{"formula": "Pb3SnO5", "sg": "Pmc21", "xc": "DFT (r2SCAN)", "K0 [GPa]": 31}
{"formula": "ZrIrAu", "sg": "Cmcm", "xc": "DFT (r2SCAN)", "K0 [GPa]": 171}
{"formula": "Ca2MgPt7P3", "sg": "I-4m2", "case": "(116) facet", "xc": "DFT (r2SCAN)", "hydrogen adsorption energy calculated with the r²SCAN functional [eV]": -0.72, "ΔE_CO* (r2SCAN) [eV]": -1.96, "E_ads(H) − E_ads(CO) (r²SCAN) [eV]": 1.23}
{"formula": "CdZnTe2", "sg": "I-42d", "case": "(110) facet", "xc": "the study of adsorption in HSE06 (starting from r2SCAN+rVV10's structures)", "ΔE_ads(CO) at the HSE06 level [eV]": -0.15}
{"formula": "TaNb3Pt4In3Ga", "sg": "I222", "case": "(001) facet", "xc": "r2SCAN+rVV10", "remark": "may be polar", "surface energy γ [J m-2]": 2.35}
{"formula": "Na2Li3Fe5O10", "sg": "Pna21", "xc": "r2SCAN+U+rVV10", "computed VBM–CBM gap [eV]": 3.51}
{"formula": "NaHfTi2N4", "sg": "R3m", "case": "(01-18) facet", "xc": "DFT (r2SCAN)", "surface energy γ [J m-2]": 1.12}
{"formula": "K6Li5TlBa5Zn6GeF36", "sg": "Cm", "xc": "DFT (r2SCAN)", "formation enthalpy [eV per atom]": -3.15}
{"formula": "Cs3Li2GeAsP2", "sg": "P-1", "case": "(001) facet, against: water", "xc": "r2SCAN+rVV10", "semilocal ionisation potential IP = E_vac − EV [eV]": 1.47, "EA (semi-local DFT) [eV]": 0.17}
{"formula": "Si3As2H6", "sg": "I2_13", "xc": "a fit to the RPA's screening (on r2SCAN's bands)", "range-separation parameter μ [Å⁻¹]": 1.01}
{"formula": "Rb2ClF·2H2O", "sg": "Pmm2", "xc": "DFT (r2SCAN)", "computed minimum direct band gap [eV]": 5.42}
{"formula": "RhIrP", "sg": "P4/nmm", "case": "(112) surface", "xc": "DFT (r2SCAN)", "surface energy γ [J m-2]": 1.96}
{"formula": "Pd2ZnSi", "sg": "P2_1", "case": "(021) facet", "xc": "DFT (r2SCAN)", "surface energy γ [J m-2]": 1.31}
{"formula": "tetragonal SrHfO3", "sg": "I4/mcm", "xc": "an estimate of Ce³⁺'s light (r2SCAN+U ΔSCF and a learned potential's force constants, scaled to measurement)", "estimated photon energy of 5d → 4f emission from trivalent cerium [eV]": 3.63}
{"formula": "In8Se7S5", "sg": "Imm2", "xc": "r2SCAN+rVV10", "shear modulus G [GPa]": 16, "elastic modulus (E) [GPa]": 44}
{"formula": "Cd3I5", "sg": "C2/m", "xc": "r2SCANh", "computed minimum direct band gap [eV]": 2.93, "density ρ [g cm⁻³]": 5.02, "formation energy with respect to competing phases [meV atom⁻¹]": 11}
{"formula": "SrMg2Se3", "sg": "P-3m1", "xc": "r2SCAN+rVV10", "Eb (hydrogenic donor) [meV]": 36.2, "orbit radius of a donor electron in the hydrogenic model [Å]": 12.7, "static relative permittivity εr screening a point charge": 15.3}
{"formula": "BaY2Hf4Te12", "sg": "C2/m", "xc": "DFT (r2SCAN)", "formation enthalpy [eV per atom]": -1.28}
{"formula": "Si4O7Te", "sg": "P-3", "xc": "DFT (r2SCAN)", "density ρ [g cm⁻³]": 2.39, "cohesive energy per atom [eV per atom]": 6.01}
{"formula": "CoFeN2", "sg": "P-4m2", "xc": "DFT (r2SCAN)", "density ρ [g cm⁻³]": 5.78, "formation energy with respect to competing phases [meV atom⁻¹]": 134, "cohesive energy per atom [eV per atom]": 4.73, "N(EF) [per eV per atom]": 0.51}
{"formula": "CsCl-type RuSi", "sg": "Pm-3m", "xc": "DFT (r2SCAN)", "N(EF) [per eV per atom]": 0.117}
{"formula": "Ruddlesden-Popper Ba2ZrO4", "sg": "I4/mmm", "xc": "DFT (r2SCAN)", "net magnetization [μ_B/atom]": 0.00}
{"formula": "Bi4Ti3O12", "sg": "R-3", "measured": "Bi4Ti3O12 (phase not stated): density = 7.85 g/cm³ (298 K, orthorhombic crystals)", "xc": "DFT (r2SCAN)", "density ρ [g cm⁻³]": 8.48, "cohesive energy per atom [eV per atom]": 5.24}
{"formula": "Ti9Ta3Pd2Au14C8", "sg": "P-3m1", "xc": "DFT (r2SCAN)", "shear modulus G [GPa]": 70, "elastic modulus (E) [GPa]": 185}
{"formula": "Mn2ZnC", "sg": "P6_3/mmc", "case": "(0001) facet", "xc": "DFT (r2SCAN)", "surface energy γ [J m-2]": 1.75}
{"formula": "YScBe7", "sg": "R-3m", "xc": "DFT (r2SCAN)", "net magnetization [μ_B/atom]": 0.00}
{"formula": "LaAc4Mg2AlSi2N10", "sg": "P2_1/m", "xc": "r2SCAN+rVV10", "computed VBM–CBM gap [eV]": 1.27}
{"formula": "TiPd2", "sg": "Immm", "xc": "DFT (r2SCAN)", "formation enthalpy [eV per atom]": -0.65}
{"formula": "Sc2Zr6Ga3C4Cl", "sg": "P-6m2", "xc": "DFT (r2SCAN)", "density ρ [g cm⁻³]": 5.79, "formation energy with respect to competing phases [meV atom⁻¹]": 45, "cohesive energy per atom [eV per atom]": 6.13, "N(EF) [per eV per atom]": 0.33}
{"formula": "In19Se18", "sg": "P-6m2", "xc": "r2SCAN+rVV10", "density ρ [g cm⁻³]": 5.05, "formation energy with respect to competing phases [meV atom⁻¹]": 52, "cohesive energy per atom [eV per atom]": 3.26, "N(EF) [per eV per atom]": 0.18}
{"formula": "BaSc31S32", "sg": "Pm", "xc": "DFT (r2SCAN)", "K0 [GPa]": 57}
{"formula": "Nd28C2O41", "sg": "P-1", "xc": "DFT (r2SCAN)", "elastic modulus (E) [GPa]": 119}